Simulation summary

We ran TASK on extra O atom at an interstitial site near the amorphous HfO₂/amorphous In₃GaZn₂O₈ interface (4.3 Å into the amorphous In3GaZn2O8 from interface 2, bonded to 2 In + 2 Zn at charge +2, bonded to 3 In + 1 Zn at charge -2) (remark: one site in one model; the glass itself may hold the carrier; the defect moves or rebonds away from this site; its depth differs with its charge; the same calculation in HSE06 missed its lab check) and found that its thermodynamic charge-state transition energy (+2/+1) measured from the valence band top of amorphous In₃GaZn₂O₈ is 0.13 eV.
We ran TASK on interstitial O near the interface of amorphous Al2O3 on amorphous In3GaZn2O8 (2.2 Å into the amorphous Al2O3 from interface 1, bonded to 1 Al + 1 In + 1 O at charge +2, bonded to 2 Al + 1 In at charge -2) (remark: one site in one model; the glass itself may hold the carrier; the same calculation in HSE06 missed its lab check) and found that its thermodynamic charge-state transition energy (+1/0) measured from the valence band top of amorphous In₃GaZn₂O₈ is 0.16 eV.